Simulation summary

1. ScMoN₂ (Pnma, No. 62): revTPSS mass density 6.60 g/cc, density of states at the Fermi energy 0.07 per eV per atom
2. KMo₂O₄ (P1̄, No. 2): DFT (r2SCAN) mass density 5.18 g/cc, energy relative to competing phases -4 meV per atom, atomization energy per atom 5.43 eV atom⁻¹
3. CsCa₃O (Amm2, No. 38): DFT (r2SCAN) mass density 1.99 g/cc, energy relative to competing phases 81 meV per atom, atomization energy per atom 3.16 eV atom⁻¹, density of states at the Fermi energy 0.68 per eV per atom
4. SiO₂ (Ibam, No. 72): DFT (r2SCAN) mass density 2.57 g/cc, energy relative to competing phases -386 meV per atom, atomization energy per atom 6.47 eV atom⁻¹ [measured: SiO2 (amorphous, fused quartz fiber): density 2.2 g/cm³; SiO2 (phase not stated): cohesive energy 1864.9 kJ/mol (enthalpy of atomisation at 298 K)]
5. Ti4Ge2N3 (R-3m): DFT (r2SCAN) mass density 5.86 g/cc, energy relative to competing phases 69 meV per atom, atomization energy per atom 5.92 eV atom⁻¹, density of states at the Fermi energy 0.45 per eV per atom
6. Mo₂O₃ (Pbca, No. 61): r2SCAN+U mass density 6.73 g/cc, energy relative to competing phases 11 meV per atom
7. Ca₂Ir₂Sn (C2/c, No. 15): DFT (r2SCAN) mass density 8.64 g/cc, energy relative to competing phases -5 meV per atom, atomization energy per atom 4.99 eV atom⁻¹, density of states at the Fermi energy 0.18 per eV per atom
8. NaBa₂Y₃Ag₃Te₉ (Cmcm, No. 63): DFT (r2SCAN) mass density 5.84 g/cc, energy relative to competing phases 27 meV per atom, atomization energy per atom 3.92 eV atom⁻¹, density of states at the Fermi energy 0.24 per eV per atom